First-principles data

Formula, System, Functional, Remark, Result
Ge(111) surface with each topmost Ge atom bonded to one H atom, "etch step (*Ge)SiHCl2 + HCl(g) → *GeH + SiHCl3(g) (HCl breaking the last Si-Ge back bond), 1.25 nm² surface cell", rev-vdW-DF2//r²SCAN+rVV10, not checked against measurements, adsorption energy E_ads before reaction (negative = exothermic) -0.21 eV; E(separated products) − E(separated reactants) -0.36 eV; ΔE (separated reactants → adsorbed products) -0.62 eV; desorption energy E_des of the volatile product 0.27 eV
am-SiO2 with 4.1 F per nm² of surface, "ligand transfer F* + AlCl2(CH3) → Cl* + AlFCl(CH3), which hands Cl to a top Si atom (originally bonded to 3 O and 1 F), 1.45 nm² surface cell", rev-vdW-DF2//r²SCAN+rVV10, "not checked against measurements; one patch of a glass that a learned potential made; the surface is metastable, as it has a lower form", "E_ads before reaction (negative = bound) -0.69 eV; E_rxn, isolated reactants to isolated products 0.26 eV; ΔE_rxn (separated reactants → adsorbed products, before desorption) -0.52 eV; desorption energy of the product molecule 0.79 eV"